Simulation summary

At the PBEsol level, CoPdSb₂ [No. 164] shows a mean atomic volume of 18 Å^3/atom.
According to LDA, a substitutional lithium impurity at the copper site in copper germanide [No. 194] (1/18 substitution) has a density of states within about 0.4 eV of the Fermi energy of 0.268 states/eV per atom.
At the HSE06 level, the (001) face of Nb₂B₃ [No. 63] (d_slab = 6.2 Å) shows a density of states within about 0.2 eV of the Fermi energy of 0.262 states/eV per atom.
According to HSE06, silver aluminum selenide [No. 84] has a ΔH_f of -0.7 eV/atom.
According to r²SCAN, a substitutional antimony impurity at the phosphorus site (site 1 of 6) in Ga₇P₆As [No. 8] (1/12 substitution) has a calculated maximum gap around the Fermi energy of 1.603 eV and a calculated energy gap between occupied and unoccupied states of 1.603 eV.
According to HSE06, the (110) surface of In2PBi [I-42d] (6.7 Å film) has an ionization potential (IP) of 4.8 eV.
At the HSE06 level, a 2D slab of Li₂ReBr₆ [No. 162] (2 ML) (remark: not the ground state) shows a total magnetic moment per atom of 0.3 μB per atom.
At the MACE-MPA-0 (machine-learned potential) level, the (100) face of YCuO₃ [No. 62] (d_slab = 12.4 Å) shows a specific surface energy of 0.9 J m-2.
According to MACE-MPA-0 (machine-learned potential), FeCu₄Se₄ [No. 121] has a B_0 of 53 GPa.
At the PBEsol level, a substitutional lanthanum impurity at the barium site in Ba₂ThAg₂Se₅ [No. 12] (1/6 substitution) (remark: doubtful) shows a net μ_spin per cell of 0.250 Bohr magnetons and a largest atomic spin magnetic moment of 0.031 Bohr magnetons.
According to r²SCAN+rVV10, Ba2MnS3 [Pnma] (remark: not the ground state) has a calculated maximum gap around the Fermi energy of 1.725 eV and a calculated energy gap between occupied and unoccupied states of 1.725 eV.
According to OFR2, As substituting for S (site 1 of 3) in MgZn5S3Se3 [Pm] (1 in 6) has a calculated maximum gap around the Fermi energy of 1.263 eV and a calculated energy gap between occupied and unoccupied states of 0.000 eV.
According to r²SCAN, Bi2Pd [Fm-3m] has a lattice parameter along the a axis of 6.807 Å, a density ρ of 11.04 g/cm3, an average nearest-neighbor distance of 2.947 Å and a separation of the closest pair of atoms of 2.947 Å. Measurements on Bi2Pd (α, C2/m) find a density of 11.65 g/cm³ (X-ray density).
At the r²SCAN level, a substitutional nickel impurity at the zirconium site in zircon-type ZrSiO₄ (1/6 substitution) shows a net μ_spin per cell of 4 Bohr magnetons and a largest atomic spin magnetic moment of 1.987 Bohr magnetons.
According to HSE06, the (010) face of Ti₂V₃Si₄ [No. 14] (d_slab = 12.8 Å) has a work function Φ of 3.7 eV.
According to HSE06, K3NaO2 [P-3m1] has a mean atomic volume of 28 Å^3/atom.
At the r²SCAN+D3(BJ)-ATM level, a sheet of Mo3VSe7Te [Cm] (2 layers) (remark: doubtful) shows a work function Φ of 5.6 eV.
At the r²SCAN level, a substitutional nitrogen impurity at the carbon site in Y₅C [No. 166] (1/4 substitution) shows a density of states within about 0.4 eV of the Fermi energy of 1.132 states/eV per atom.
At the LDA level, HfTiO4 [I41md] shows an energy relative to the composition-weighted average of TiO₂ and HfO₂ in their P42/mnm forms of 19.89 meV atom⁻¹.
According to HSE06, potassium hexafluoronickelate(IV) [No. 225] has a calculated VBM–CBM gap of 4.7 eV.
According to LDA, a 2D slab of RhGaSe₃ [No. 11] (3 ML) has a conduction band minimum below the vacuum level of 5.0 eV.
According to BEEF-vdW, the (10-10) face of NaGeP [No. 186] (d_slab = 12.5 Å) has an ionization potential (IP) of 4.0 eV.
At the r²SCAN level, CdH₂F₄ [No. 70] shows a threshold energy for strong absorption (10 per micrometer) of 6.759 eV, a R at 589 nm of 3.384 %, a 589 nm refractive index of 1.451, a k (589 nm) of 0.000, a 193 nm refractive index of 1.674 and a k (193 nm) of 0.098.
At the r²SCAN+D3(BJ) level, HfZrTaTeSe₅ [No. 8] shows a ΔH_f of -1.2 eV/atom.